Simulation summary

TiNpBa2O6 (space group Fm-3m) | r²SCAN | average electron effective mass 1.70 m_e
ScY2K3Se6 (space group C2/m) | r²SCAN+rVV10 | average electron effective mass 0.65 m_e